DFT results

Q: What does r2SCAN+SOC give for Pd6CuAu2Zn3 [Cmmm]?
A: The volume is 14.6 A^3/atom.